Simulation summary

Task: estimate the r2SCAN+rVV10 result for the etch step (*Ge)(*GeH)(*Si)SiF + HF(g) → (*GeH)(*Si)SiF2 + *GeH (HF breaking the Si-Ge back bond) on (100)-oriented Si0.5Ge0.5 with a 2×1 surface whose dimer atoms each carry one H (at the Si that starts bonded to F at 1.61, Si at 2.36, Ge at 2.39 and Ge at 2.46 Å, whose 2.39 Å bond breaks, 1.22 nm² cell) (remark: one random arrangement of the alloy).
Answer: zero-point correction to the activation barrier (from the adsorbed state) -0.12 eV, zero-point correction to the transition-state energy (relative to the separated reactants) -0.06 eV, zero-point correction to the adsorption energy before reaction 0.06 eV and zero-point correction to the reaction energy (from the separated reactants to the product) 0.01 eV

Task: estimate the r2SCAN+rVV10 result for the etch step (*O)2SiF2 + CF2(g) → (*O)SiF2-CF2-*O (CF2 inserting into the Si-O back bond; once the site has reacted with 1 HF) on a-SiO2 (4.1 OH/nm²) (at a site with one Si that starts bonded to F at 1.57, F at 1.58, O at 1.59 and O at 1.61 Å, whose 1.61 Å bond breaks, 1.45 nm² cell) (remark: one patch of a glass that a learned potential made; one site of one small amorphous model; the surface is metastable, as it has a lower form).
Answer: zero-point correction to the activation barrier (from the adsorbed state) 0.02 eV, zero-point correction to the transition-state energy (relative to the separated reactants) 0.06 eV, zero-point correction to the adsorption energy before reaction 0.05 eV and zero-point correction to the reaction energy (from the separated reactants to the product) 0.11 eV

Q: What does r2SCAN+rVV10 give for the reaction CH3* + H* → CH4(g) (recombinative desorption) at two bonded surface atoms (Ga-CH3 and As-H) on otherwise clean GaAs(110) (1.35 nm² cell)?
A: The zero-point correction to the activation barrier is -0.07 eV and the zero-point correction to the reaction energy (to the separated products) is 0.03 eV.

Task: estimate the r2SCAN+rVV10 result for the reaction Ge-H* + Sn(NMe2)4 → Ge-Sn(NMe2)3* + HNMe2 (ligand exchange on a hydrogen-ended surface) on Ge(100)-(2×1), with one H on each dimer atom (1.28 nm² cell).
Answer: zero-point correction to the activation barrier (from the adsorbed state) -0.03 eV, zero-point correction to the transition-state energy (relative to the separated reactants) -0.02 eV, zero-point correction to the adsorption energy before reaction 0.01 eV and zero-point correction to the reaction energy (from the separated reactants to the separated products) 0.10 eV

Task: estimate the r2SCAN+rVV10 result for the reaction O-H* + O-Si(SiCl3)Cl2* → (O)2Si(SiCl3)Cl* + HCl (later ligand exchange; following O-H* + Si2Cl6 → O-Si(SiCl3)Cl2* + HCl; the grafted Si is bonded to one O of the surface; SiCl3 = trichlorosilyl) on Si(100)-(2×1) with one OH and one H per dimer, all OH on the same side of the dimer row (1.18 nm² cell).
Answer: zero-point correction to the activation barrier -0.02 eV

Task: estimate the r2SCAN+rVV10 result for the etch step *WOF3 + *F → WOF4(g) (the W is an adatom, and takes F from the terrace) on W(110) with 0.9×10¹⁴ cm⁻² F adsorbed on the terrace (1.13 nm² cell).
Answer: zero-point correction to the activation barrier 0.00 eV and zero-point correction to the reaction energy (to the separated products) 0.00 eV

Q: What does r2SCAN+rVV10 give for the reaction SiMe3(NMe2) → SiMe3* + NMe2* (dissociative adsorption) on bare wurtzite ZnO(10-10) (1.34 nm² cell)?
A: The zero-point correction to the activation barrier (from the adsorbed state) is -0.03 eV, the zero-point correction to the transition-state energy (relative to the separated reactants) is -0.03 eV and the zero-point correction to the adsorption energy before reaction is 0.00 eV.

Q: What does r2SCAN+rVV10 give for the etch step (*N)2(*NH)SiF + COF2(g) → (*N)2SiF2 + *NH(COF) (COF2 breaking the Si-N back bond (to *NH)) on β-Si3N4(0001) terminated with 6.0 NH2/nm² and 6.0 NH/nm² (1.50 nm² cell)?
A: The zero-point correction to the activation barrier (from the adsorbed state) is 0.00 eV, the zero-point correction to the transition-state energy (relative to the separated reactants) is 0.02 eV, the zero-point correction to the adsorption energy before reaction is 0.02 eV and the zero-point correction to the reaction energy (from the separated reactants to the product) is 0.06 eV.

Q: What does r2SCAN+rVV10 give for the reaction GeH4(g) → GeH3* + H* (dissociative adsorption; GeH3 goes to the P atom and H to the Ge atom) at the two atoms of one dimer (bare Ge and bare P) on bare Ge(001)-2×1 surface (2.56 nm² cell)?
A: The zero-point correction to the activation barrier (from the adsorbed state) is -0.03 eV, the zero-point correction to the transition-state energy (relative to the separated reactants) is -0.01 eV, the zero-point correction to the adsorption energy before reaction is 0.02 eV and the zero-point correction to the reaction energy (from the separated reactants to the product) is 0.05 eV.

Task: estimate the r2SCAN+rVV10 result for the reaction O-H* + HfBr4 → O-HfBr3* + HBr (first ligand exchange) on monoclinic HfO2(-111) with hydroxyl coverages of 2.3 OH/nm² (terminal) and 2.3 OH/nm² (bridging) (1.31 nm² cell) (remark: other bonds change too).
Answer: zero-point correction to the activation barrier (from the adsorbed state) -0.07 eV, zero-point correction to the transition-state energy (relative to the separated reactants) -0.05 eV and zero-point correction to the reaction energy (from the separated reactants to the separated products) -0.15 eV

Task: estimate the r2SCAN+rVV10 result for the etch step (*NH)2(*O)Si(OH) + HF(g) → (*NH)2SiF(OH) + *OH (HF breaking the Si-O back bond, with a neighbouring group of the surface as the proton's relay) on a-Si2N2O (1.7 NH2 nm⁻², 3.4 OH nm⁻², 3.4 NH nm⁻²) (at the Si that starts bonded to O at 1.62, O at 1.66, N at 1.70 and N at 1.73 Å, whose 1.66 Å bond breaks, 1.18 nm² cell) (remark: one patch of a glass that a learned potential made; one site of one small amorphous model; the saddle covers only a later part of the step; the surface is metastable, as it has a lower form).
Answer: zero-point correction to the activation barrier (from the adsorbed state) -0.11 eV and zero-point correction to the transition-state energy (relative to the separated reactants) -0.03 eV

Task: estimate the r2SCAN+rVV10 result for the etch step CH3F(g) → CH3 (on 1 O) + F (on 1 Ti) (CH3F breaking its C-F bond) on bare TiO2 anatase (101) (1.16 nm² cell).
Answer: zero-point correction to the activation barrier (from the adsorbed state) -0.03 eV, zero-point correction to the transition-state energy (relative to the separated reactants) 0.01 eV, zero-point correction to the adsorption energy before reaction 0.05 eV and zero-point correction to the reaction energy (from the separated reactants to the product) 0.03 eV